Calculations on the Ge wet-etch step modeled by Ge-Ge cleavage of the GeH(GeH3)(OH)-GeH3 cluster with HF in water (with 3 extra water molecules treated explicitly, 1 mol L⁻¹ etchant, direct pathway involving no adduct) with r2SCAN-D4/SMD//B3LYP-D4 (remark: this method missed its lab check) yield a Gibbs energy of the reactant complex relative to the separated reactants (25 °C) of 15.7 kJ/mol, a Gibbs energy of the transition state relative to the separated reactants (Ge-F forms, Ge-Ge breaks and 2 H transfers, 25 °C) of 127.7 kJ/mol and a Gibbs energy of the product complex relative to the separated reactants (25 °C) of 9.6 kJ/mol. With LC-ωPBE-D3(BJ)/SMD//B3LYP-D4, we obtain for the aqueous oxidation of the Si-H bond of Si(OSiH3)(SiH3)2-H (a cluster model of silicon's native oxide) by HO2⁻ (3 additional explicit water molecules, 1 M etchant, stepwise oxidation) (remark: this method missed its lab check) a Gibbs energy of the reactant complex relative to the separated reactants (25 °C) of 21.5 kJ/mol, a Gibbs energy of the intermediate relative to the separated reactants (adduct, 25 °C) of -0.8 kJ/mol, a Gibbs energy of the second transition state relative to the separated reactants (H-O forms, Si-H breaks and O-O breaks, 25 °C) of 79.9 kJ/mol and a Gibbs energy of the product complex relative to the separated reactants (25 °C) of -447.1 kJ/mol. With LC-ωPBE-D3(BJ)/SMD//B3LYP-D4, we obtain for the breaking of the Sn-O bond in a cluster model of SnO2, Sn(OH)3-OSn(OH)3, on reaction with H2SO4 in the aqueous phase (3 additional explicit water molecules, 1 M preassociated etchant, incoming ligand binds to the metal first) (remark: this method missed its lab check; includes the metal's uptake of water; the metal may hold too few waters; forms with a further bridge, which can be much lower, were left out) a Gibbs energy of the reactant complex relative to the separated reactants (25 °C) of -100.3 kJ/mol, a Gibbs energy of the first transition state relative to the separated reactants (Sn-O forms, 25 °C) of -81.3 kJ/mol, a Gibbs energy of the first intermediate relative to the separated reactants (with the bond whole and a new group other than water on the metal, 25 °C) of -137.9 kJ/mol, a Gibbs energy of the second intermediate relative to the separated reactants (with the bond whole and a new group other than water on the metal, 25 °C) of -86.7 kJ/mol, a Gibbs energy of the third transition state relative to the separated reactants (Sn-O breaks, 25 °C) of -84.4 kJ/mol and a Gibbs energy of the product complex relative to the separated reactants (25 °C) of -90.4 kJ/mol. With r2SCAN-D4/SMD//B3LYP-D4, we obtain for the oxidation of the Ge–H bond in the SiGe cluster model GeH(SiH3)F–H by HO2⁻ in water (3 additional explicit water molecules, 1 M etchant, stepwise oxidation) (remark: this method missed its lab check) a Gibbs energy of the reactant complex relative to the separated reactants (25 °C) of 17.1 kJ/mol, a Gibbs energy of the intermediate relative to the separated reactants (adduct, 25 °C) of -19.0 kJ/mol, a Gibbs energy of the second transition state relative to the separated reactants (H-O forms, Ge-H breaks, O-O breaks and H transfer, 25 °C) of 50.6 kJ/mol and a Gibbs energy of the product complex relative to the separated reactants (25 °C) of -384.3 kJ/mol. With LC-ωPBE-D3(BJ)/SMD//B3LYP-D4, we obtain for the wet-etch step in which aqueous HF2⁻ cleaves the Ge-H bond of the Ge cluster model GeH(GeH3)2-H (with 6 extra water molecules treated explicitly, 1 mol L⁻¹ etchant, direct pathway involving no adduct) (remark: this method missed its lab check) a Gibbs energy of the reactant complex relative to the separated reactants (25 °C) of 32.0 kJ/mol, a Gibbs energy of the transition state relative to the separated reactants (Ge-F forms, Ge-H breaks and H transfer, 25 °C) of 136.5 kJ/mol and a Gibbs energy of the product complex relative to the separated reactants (25 °C) of 28.0 kJ/mol. Calculations on the aqueous cleavage of the Si-O bond of SiF3-OH by OH⁻ (plus 3 explicit H2O, etchant conc. 1 M, proceeding associatively) with ωB97M-V/SMD//B3LYP-D4 (remark: this method missed its lab check) yield a Gibbs energy of the reactant complex relative to the separated reactants (25 °C) of -48.4 kJ/mol, a Gibbs energy of the first transition state relative to the separated reactants (Si-O forms and 2 H transfers, 25 °C) of -2.4 kJ/mol, a Gibbs energy of the first intermediate relative to the separated reactants (adduct, 25 °C) of -78.0 kJ/mol, a Gibbs energy of the second transition state relative to the separated reactants (Si-O forms, 25 °C) of -41.8 kJ/mol, a Gibbs energy of the second intermediate relative to the separated reactants (adduct, 25 °C) of -44.5 kJ/mol and a Gibbs energy of the third transition state relative to the separated reactants (2 H transfers, 25 °C) of -10.1 kJ/mol. Calculations on the aqueous cleavage of the Si-N bond of Si(NHSiH3)2F-NHSiH3 (a cluster model of silicon nitride) by H2SO4 (3 further explicit waters, etchant at 1 mol/L, its parts already together, associative path) with PBE0-D3(BJ)/SMD//B3LYP-D4 (remark: this method missed its lab check) yield a Gibbs energy of the reactant complex relative to the separated reactants (25 °C) of 7.9 kJ/mol, a Gibbs energy of the first transition state relative to the separated reactants (Si-O forms and 2 H transfers, 25 °C) of 26.3 kJ/mol, a Gibbs energy of the intermediate relative to the separated reactants (adduct, 25 °C) of 4.9 kJ/mol, a Gibbs energy of the second transition state relative to the separated reactants (Si-N breaks, 25 °C) of 21.4 kJ/mol and a Gibbs energy of the product complex relative to the separated reactants (25 °C) of -46.5 kJ/mol. Calculations on the aqueous cleavage of the Ge-O bond of Ge(OH)3-OH by H2O2 (keeping its O-O bond) (plus 3 explicit H2O, etchant conc. 1 M, proceeding associatively) with ωB97M-V/SMD//B3LYP-D4 (remark: this method missed its lab check) yield a Gibbs energy of the reactant complex relative to the separated reactants (25 °C) of 18.6 kJ/mol, a Gibbs energy of the first transition state relative to the separated reactants (Ge-O forms and 2 H transfers, 25 °C) of 66.6 kJ/mol, a Gibbs energy of the first intermediate relative to the separated reactants (adduct, 25 °C) of 55.5 kJ/mol, a Gibbs energy of the second intermediate relative to the separated reactants (adduct, 25 °C) of 36.9 kJ/mol, a Gibbs energy of the third transition state relative to the separated reactants (Ge-O breaks, 25 °C) of 45.1 kJ/mol and a Gibbs energy of the product complex relative to the separated reactants (25 °C) of 31.9 kJ/mol. Calculations on Ga-N cleavage by aqueous acetic acid in a Ga(OH)2(H2O)-NHGa(OH)2(H2O) cluster representing GaN (3 additional explicit waters, etchant concentration 1 mol/L, via initial coordination of the entering group to the metal) with PBE0-D3(BJ)/SMD//B3LYP-D4 (remark: this method missed its lab check; includes the metal's uptake of water; the metal may hold too few waters; forms with a further bridge, which can be much lower, were left out) yield a Gibbs energy of the reactant complex relative to the separated reactants (25 °C) of -13.2 kJ/mol, a Gibbs energy of the first transition state relative to the separated reactants (Ga-O forms and H transfer, 25 °C) of 7.4 kJ/mol, a Gibbs energy of the intermediate relative to the separated reactants (with the bond whole and a new group other than water on the metal, 25 °C) of -11.1 kJ/mol, a Gibbs energy of the second transition state relative to the separated reactants (Ga-N breaks, 25 °C) of 30.6 kJ/mol and a Gibbs energy of the product complex relative to the separated reactants (25 °C) of -35.5 kJ/mol. With ωB97M-V/C-PCM//B3LYP-D4, we obtain for the aqueous cleavage of the W-O bond of WO2(OH)-OWO2OH (a cluster model of WO3) by NH2OH (by its O) (3 further explicit waters, etchant at 1 mol/L, a path on which the metal first binds the new group) (remark: this method missed its lab check; includes the metal's uptake of water; the metal may hold too few waters; forms with a further bridge, which can be much lower, were left out) a Gibbs energy of the reactant complex relative to the separated reactants (25 °C) of -61.8 kJ/mol, a Gibbs energy of the first transition state relative to the separated reactants (W-O forms and H transfer, 25 °C) of -52.2 kJ/mol, a Gibbs energy of the first intermediate relative to the separated reactants (with the bond whole and a new group other than water on the metal, 25 °C) of -94.6 kJ/mol, a Gibbs energy of the second transition state relative to the separated reactants (H transfer, 25 °C) of -18.1 kJ/mol, a Gibbs energy of the second intermediate relative to the separated reactants (with the bond whole and a new group other than water on the metal, 25 °C) of -56.8 kJ/mol and a Gibbs energy of the product complex relative to the separated reactants (25 °C) of 8.5 kJ/mol. Calculations on the breaking of the Si-N bond of the SiN_x model cluster Si(NHSiH3)2(OH)-NHSiH3 by the HF/H3O⁺ pair in water (associative reaction path, 1 M etchant as a preformed complex, 3 added explicit waters) with LC-ωPBE-D3(BJ)/SMD//B3LYP-D4 (remark: this method missed its lab check) yield a Gibbs energy of the reactant complex relative to the separated reactants (25 °C) of 8.7 kJ/mol, a Gibbs energy of the first transition state relative to the separated reactants (Si-F forms and 2 H transfers, 25 °C) of 32.8 kJ/mol, a Gibbs energy of the first intermediate relative to the separated reactants (adduct, 25 °C) of -12.5 kJ/mol, a Gibbs energy of the second transition state relative to the separated reactants (H transfer, 25 °C) of -14.5 kJ/mol, a Gibbs energy of the second intermediate relative to the separated reactants (adduct, 25 °C) of -30.5 kJ/mol and a Gibbs energy of the third transition state relative to the separated reactants (Si-N breaks, 25 °C) of -3.0 kJ/mol. With LC-ωPBE-D3(BJ)/SMD//B3LYP-D4, we obtain for Si-H scission by HF2⁻ (aq., Si(SiH3)(SnH3)(OH)-H cluster for SiGeSn) (with 3 extra water molecules treated explicitly, 1 mol L⁻¹ etchant, direct pathway involving no adduct) (remark: this method missed its lab check) a Gibbs energy of the reactant complex relative to the separated reactants (25 °C) of 23.0 kJ/mol, a Gibbs energy of the transition state relative to the separated reactants (Si-F forms, Si-H breaks and 3 H transfers, 25 °C) of 127.6 kJ/mol and a Gibbs energy of the product complex relative to the separated reactants (25 °C) of -53.2 kJ/mol. With r2SCAN-D4/SMD//B3LYP-D4, we obtain for the aqueous cleavage of the Sn-O bond of Sn(CH3)(OH)2-OSn(OH)2CH3 (a cluster model of a tin-oxo resist) by HBr (3 further explicit waters, etchant at 1 mol/L, its parts already together, a path on which the metal first binds the new group) (remark: this method missed its lab check; includes the metal's uptake of water; the metal may hold too few waters; forms with a further bridge, which can be much lower, were left out) a Gibbs energy of the reactant complex relative to the separated reactants (25 °C) of -39.4 kJ/mol, a Gibbs energy of the first transition state relative to the separated reactants (Sn-Br forms, 25 °C) of -21.2 kJ/mol, a Gibbs energy of the intermediate relative to the separated reactants (with the bond whole and a new group other than water on the metal, 25 °C) of -65.0 kJ/mol and a Gibbs energy of the product complex relative to the separated reactants (25 °C) of -41.9 kJ/mol. With r2SCAN-D4/SMD//B3LYP-D4, we obtain for the Si–N bond-breaking reaction between HF and Si(NHSiH3)(NH2)2-NH2 (silicon nitride in the cluster approximation) under aqueous conditions (plus 3 explicit H2O, etchant conc. 1 M, proceeding associatively) (remark: this method missed its lab check) a Gibbs energy of the reactant complex relative to the separated reactants (25 °C) of -5.4 kJ/mol, a Gibbs energy of the first transition state relative to the separated reactants (Si-F forms, 25 °C) of 6.1 kJ/mol, a Gibbs energy of the intermediate relative to the separated reactants (adduct, 25 °C) of -52.4 kJ/mol, a Gibbs energy of the second transition state relative to the separated reactants (Si-N breaks, 25 °C) of -32.6 kJ/mol and a Gibbs energy of the product complex relative to the separated reactants (25 °C) of -102.2 kJ/mol. With PBE0-D3(BJ)/SMD//B3LYP-D4, we obtain for the aqueous cleavage of the Si-O bond of SiH2(OSiH3)-OSiH3 (a cluster model of hydrogen silsesquioxane) by water (helped by H3PO4) (plus 3 explicit H2O, etchant conc. 1 M, proceeding associatively) (remark: this method missed its lab check) a Gibbs energy of the reactant complex relative to the separated reactants (25 °C) of 32.7 kJ/mol, a Gibbs energy of the first transition state relative to the separated reactants (Si-O forms and 3 H transfers, 25 °C) of 70.7 kJ/mol, a Gibbs energy of the intermediate relative to the separated reactants (adduct, 25 °C) of 67.6 kJ/mol and a Gibbs energy of the product complex relative to the separated reactants (25 °C) of 30.9 kJ/mol. Calculations on the aqueous cleavage of the Ge-N bond of Ge(OH)3-NHGe(OH)3 (a cluster model of the oxidised surface of a nitride of Ge) by F⁻ (3 further explicit waters, etchant at 1 mol/L, associative path) with r2SCAN-D4/SMD//B3LYP-D4 (remark: this method missed its lab check) yield a Gibbs energy of the reactant complex relative to the separated reactants (25 °C) of -1.3 kJ/mol, a Gibbs energy of the first transition state relative to the separated reactants (Ge-F forms, 25 °C) of 8.3 kJ/mol, a Gibbs energy of the first intermediate relative to the separated reactants (adduct, 25 °C) of -8.3 kJ/mol, a Gibbs energy of the second transition state relative to the separated reactants (H transfer, 25 °C) of 28.1 kJ/mol, a Gibbs energy of the second intermediate relative to the separated reactants (adduct, 25 °C) of -3.6 kJ/mol and a Gibbs energy of the third intermediate relative to the separated reactants (adduct, 25 °C) of 5.9 kJ/mol.